## cubic RbBH4 (#216)
DFT (r2SCAN) results
enthalpy of formation: -0.5 eV/atom
experimental value: RbBH4 (Fm-3m): formation enthalpy -246 kJ/mol (298 K)

## TaOs3C (#221)
DFT (r2SCAN) results
enthalpy of formation: 0.2 eV/atom

## Lu2BiO3F3 (#8)
hybrid DFT (HSE06) results
enthalpy of formation: -3.2 eV/atom

## Ga5As3Te3 (Pmm2)
r²SCAN+rVV10 results
enthalpy of formation: -0.4 eV/atom